Calculated properties

## trirutile Ta₂VO₆
derived from Berry phases for the Born charges (r2SCAN) results
max. principal BEC of Ta: 9.28 e